Calculated properties

| Formula | Space group | Case | Theory | Remark | Result |
|---|---|---|---|---|---|
| gas-phase reaction Zn(iBu)2 → Zn(iBu) + iBu | - | - | a collision-limit estimate on PBE0-D3(BJ) | not checked against measurements | log10 of the upper-bound first-order rate constant (s⁻¹) in the high-pressure limit at 200 °C -9.8; log10 of the upper-bound first-order rate constant (s⁻¹) in the high-pressure limit at 300 °C -4.4; log10 of the upper-bound first-order rate constant (s⁻¹) in the high-pressure limit at 400 °C -0.6 |
| InGaZnO₄ (R3m) containing 3.1×10²¹ cm⁻³ of Lu_Zn defects (25% of Zn sites) | - | crystal with Ga and Zn in separate layers, periodic array of neutral dopants, at the undoped r2SCAN lattice, no spin-orbit coupling | LAK on r2SCAN geometries | not checked against measurements; the valence band edge is ill-defined | energy of the lowest VBM-derived level in the doped crystal relative to the undoped VBM -0.930 eV; spectral weight (SW) of the lowest of the levels split from the top of the valence band 21 %; doping-induced shift of the second-lowest sublevel of the split valence band edge -0.477 eV; SW of the 2nd-lowest VBM sublevel 48 % |
| β-Si₃N₄ | - | point defect Hg_{Si}, net spin 1 μB at charge -1 and 0 μB at charge -2 | HISS | such values missed their lab check | photoluminescence linewidth at 0 K for recombination of a conduction-band electron with the defect in charge state -1 0.52 eV; emission linewidth at 0 K for hole capture by the -2 charge state 0.48 eV |
| gaseous CoCl2(NCMe) | - | name: (acetonitrile)dichlorocobalt | ωB97M-V without VV10//ωB97X-D3(BJ) | not checked against measurements | isotropic static electronic polarizability 12.9 Å³ |
| ZrO₂ (polar orthorhombic, No. 29) doped with Y and Ta on 6.25% and 6.25% of the cation sites respectively | - | (001) film at 0% biaxial strain, one quasi-random Zr28Y2Ta2O64 cell, uniform polarization reversal with the polar and spacer layers swapping roles | LDA | not checked against measurements | ΔE_sw (switching barrier) 34.0 meV per formula unit; energy difference between the reversed and initial states at fixed dopant positions -1.7 meV per formula unit; spontaneous polarization P_s (half the switched charge along c) 55.9 μC cm⁻² |
| CH₂CCH₂_ad → CH₂CCH_ad + H_ad on RhSi(011) (MnP-type, Si-terminated, axes b < a < c) | - | - | harmonic transition-state theory on RPBE//rev-vdW-DF2 | - | log10 k_fwd (s⁻¹) at 200 °C 1.8; log10 k_fwd (s⁻¹) at 300 °C 3.9; log10 k_fwd (s⁻¹) at 400 °C 5.3; log10 of the site-normalized backward rate constant in s⁻¹ at unit coverages, 300 °C 7.0; log10 of the reactive sticking probability at 300 °C -6.7 |
| Pt₂Si | I4/mmm, tetragonal | point defect Siᵢ | RPBE | the same calculation in r2SCAN missed its lab check on diffusion in compounds; a lower path may exist | E_m along c 1.34 eV; E_a of diffusion along [001], formation energy included, stoichiometric material at 300 °C 4.11 eV |
| precursor complex for gas-phase conversion of MoO₂Br₂ and SiH(NH₂)₃ into MoH(O)₂Br and SiBr(NH₂)₃ | - | singlet; second reactant: a molecular model of a hydride on nitride; surface modeled: silicon nitride | ωB97X-D3(BJ) | - | Mo–Br distance (bond broken in the reaction) 2.50 Å; Mo-Br Mayer bond order (bond broken by the reaction) 0.91; Si–H distance (bond broken in the reaction) 1.48 Å; Si-H Mayer bond order (bond broken by the reaction) 0.98; d(Mo–H) for the bond formed by the reaction 3.41 Å; bond order (Mayer) of the Mo–H bond formed on going from reactants to products 0.00 |
| NO* → N* + O* on Mo(111) | - | - | RPBE//rev-vdW-DF2 | - | activation barrier relative to the adsorbed reactant 0.09 eV |
| MoOCl adsorbed on Si-terminated hexagonal MoSi2(10-11) | - | - | detailed balance with unit sticking on RPBE//rev-vdW-DF2 | the same calculation in rev-vdW-DF2 missed its lab check on binding energies | log10 k_des (s⁻¹) at 200 °C -21.5; log10 k_des (s⁻¹) at 300 °C -14.4; log10 k_des (s⁻¹) at 400 °C -9.5 |
| HfO₂ (polar orthorhombic, No. 29) doped with Nb on 3.12% of cation sites and N on 1.56% of anion sites | - | stress-free, one quasi-random Hf31NbO63N cell, uniform polarization reversal with the polar and spacer layers swapping roles | GGA-PBEsol | not checked against measurements | energy difference between the reversed and initial states at fixed dopant positions 1.8 meV per formula unit; spontaneous polarization P_s (half the switched charge along c) 54.9 μC cm⁻² |
| solid C3H9B3Cl3N3 (SMILES CN1B(Cl)N(C)B(Cl)N(C)B1Cl) | - | molecular crystal, space group P-1, 4 formula units per primitive cell | r2SCAN+rVV10//rev-vdW-DF2 | the same calculation in rev-vdW-DF2 missed its lab check on differences between like compounds; melting and decomposition are ignored | log₁₀[p_vap(25 °C)/Pa] -1.6; log₁₀[p_vap(50 °C)/Pa] -0.2; log₁₀[p_vap(100 °C)/Pa] 1.9; log₁₀[p_vap(150 °C)/Pa] 3.5; sublimation temperature T_sub at a vapour pressure of 1 mmHg 381 K |
| a free-standing (0001) film of 3 cation layers cut from wurtzite (P63mc) AlN | - | bare, faces named by its polarization as cut | r2SCAN+rVV10 | not checked against measurements; the film left that phase as it relaxed, and what it became depends on the search | average bond length of 3-fold coordinated N at the positive polar surface 1.79 Å; mean QTAIM charge of N with 3 nearest-neighbour cations at the polarisation's positive face -2.40 e |
| amorphous SiO₂ with 4.1×10¹⁴ OH/cm² | - | reaction O-[C4H12NSi]* + MoF6 → O-MoF5* + [C4H12NSi]F at a full inhibitor layer of bis(dimethylamino)dimethylsilane (bound by SiMe2(NMe2)2 + H* → SiC4H12N* + C2H7N; 2.1 per nm²), 1.45 nm² cell, gas at 10 Pa | transition-state theory on r2SCAN+rVV10 | not checked against measurements; its electronic state is in doubt; one patch of a glass that a learned potential made; the slab has a lower form; with estimated vibrations | log10 of the site-normalized net reaction rate in s⁻¹ at 250 °C, with competing channels neglected -12.7; log10 of the site-normalized net reaction rate in s⁻¹ at 400 °C, with competing channels neglected -10.0; log10 of the site-normalized net reaction rate in s⁻¹ at 550 °C, with competing channels neglected -8.3 |
| Cu (111), bare | - | tricarbonyl(trimethylenemethane)ruthenium adsorbed on a full inhibitor layer of 2,2,6,6-tetramethyl-3,5-heptanedione (enol) (bound by Hthd → C11H19O2* + ½ H2; 1.3 per nm²), less one molecule per cell,, 1.48 nm² cell | r2SCAN+rVV10 | the inhibitors move aside, over an unknown barrier | shortest C–Cu distance between the molecule and the surface (C in the molecule, Cu in the surface) 2.14 Å; z(Ru, precursor) − z(top heavy atom, undisturbed layer) -2.7 Å; net Bader charge of the adsorbed molecule -0.67 e |
| iPrOH adsorbed on bare CoSi2(111), ending in a Si-Co-Si trilayer | - | coverage 0.91 per nm², intact | rev-vdW-DF2 | not checked against measurements | adsorption energy (negative if bound) -0.78 eV |
| the aqueous cleavage of the Si-C bond of Si(OH)3-CH3 (a cluster model of a low-k organosilicate) by HF2⁻ | - | 3 further explicit waters, etchant at 1 mol/L, associative path | PBE0-D3(BJ)/SMD//B3LYP-D4 | this method missed its lab check | G_rel of the reactant complex (RC) at 25 °C, with the infinitely separated reactants set to zero 8.5 kJ mol⁻¹; G_rel of the 1st TS (forming Si–F bond, 25 °C, zero at separated reactants) 73.4 kJ mol⁻¹; Gibbs free energy of the intermediate (adduct) relative to the separated reactants at 25 °C 46.6 kJ mol⁻¹; Gibbs free energy change ΔG on going from the separated reactants to the second TS (Si–C scission and hydrogen transfer) at 25 °C 156.5 kJ mol⁻¹; product-complex free energy at 25 °C, referenced to the free reactants -88.5 kJ mol⁻¹ |
| O vacancy near the amorphous Al₂O₃/amorphous InGaZnO₄ interface | - | 1.6 Å into the amorphous InGaZnO4 from interface 2, total charge +2, reaction: H in the O vacancy + H on a nearby anion → the vacancy + H2 | HISS | one path at one site in one model; the reactants have a lower arrangement; not checked against measurements | activation energy of the forward reaction 1.45 eV |
| Al₂Ti₅C₃ MAX phase | - | r2SCAN structure | HSE06 + Boltzmann transport with a constant mean free path | not checked against measurements | orbital MR (B ⊥ I, Bλ = 100 T nm, three-axis average) 3.2 %; orbital MR (B ⊥ I, Bλ = 1000 T nm, three-axis average) 96 %; orbital LMR at B × MFP = 100 T nm (mean of three axes) 1.7 %; orbital LMR at B × MFP = 1000 T nm (mean of three axes) 21 % |
| monoclinic HfO₂ | P2₁/c, monoclinic | point defect In_{Hf}, charge 0, spin 1/2, about C1 symmetry, nucleus: O with 3 Hf at 2.16 to 2.25 Å and 1 In at 2.22 Å, 2.62 Å from the atom with the most spin | PBEsol on HSE06 geometries | a lower, rearranged state exists | isotropic hyperfine interaction with the oxygen-17 nucleus -0.07 MHz; ¹⁷O anisotropic HFCC A_aniso (A∥ = A_iso + 2A_aniso) -3.75 MHz; ¹⁷O NQCC -1.23 MHz; net unpaired spin inside the atomic Voronoi polyhedron 0.022 electrons |
| the gas-phase dissociative electron attachment e⁻ + SiMe3(OMe) → SiMe2(OMe) + CH3⁻ | - | - | r2SCAN-D4//ωB97X-D3(BJ) | not checked against measurements | 0 K thermochemical threshold energy 3.78 eV |
| AlH₃Cl* → AlH₃* + Cl* on the Al-terminated θ-CuAl₂(001) surface | - | - | r2SCAN+rVV10//rev-vdW-DF2 | this method puts whole depositions too far uphill | reaction energy relative to isolated adsorbed species, without coadsorbate interactions 0.28 eV |
| a-Ga-Zn-O (cation ratio Ga:Zn = 1:2) | - | O atom (bonded to 1 Ga and 3 Zn at 1.84 to 2.09 Å), defect-free, quenched sample 1 | r2SCAN with semicore states | such values missed their lab check; a learned potential made the glass; the sign means little, as η is near 1 | ¹⁷O C_Q -2.73 MHz |
| the gas-phase dissociative electron attachment e⁻ + MoCl4(OtBu) → MoCl3(OtBu) + Cl⁻ | - | - | PBE0-D3(BJ)//ωB97X-D3(BJ) | not checked against measurements | 0 K thermochemical threshold energy -1.11 eV |